Within r2SCAN+rVV10, with independent particles, CsSn6Te8 (P-3, #147) is found to have a thin-film extinction coefficient (k) at λ = 248 nm of 2.68 and a n_film(248 nm) of 1.33.

2H-ZnSe was studied in an optimally tuned hybrid with spin-orbit coupling, where its computed band gap equals 2.78 eV. Measurements on it find a band gap of 2.8 eV (wurtzite).

Within LDA, Heusler Ni2HfAl (Fm-3m, #225) is found to have a mass per unit volume of 10.12 g/cc, a signed distance to the hull of all other phases (positive above) of 19 meV/atom and an electronic density of states at the Fermi level N(EF) of 0.69 per eV per atom.

Within DD-RSH-CAM with spin-orbit coupling, CuGaSiSe4 (I-4, #82) is found to have a computed DD-RSH-CAM Eg(min. direct) − Eg(fundamental) of 0.00 eV.

Mg2ZnSe2S (Cmc2_1, #36) was studied in r2SCAN+rVV10, where its G-modulus equals 21 GPa and its E equals 56 GPa.

KMg2Al3Si2O10F2 (C2, #5) was studied in r²SCAN, where its mass per unit volume equals 2.90 g/cc, its signed distance to the hull of all other phases (positive above) equals 14 meV/atom and its cohesive energy equals 5.95 eV per atom.

YCo3B2 (P6/mmm, #191) was studied in r²SCAN, where its ΔHf equals -0.40 eV per atom.

In3AsP2 (Imm2, #44) was studied in r2SCAN+rVV10, where its mass per unit volume equals 5.06 g/cc, its signed distance to the hull of all other phases (positive above) equals 3 meV/atom and its cohesive energy equals 3.37 eV per atom.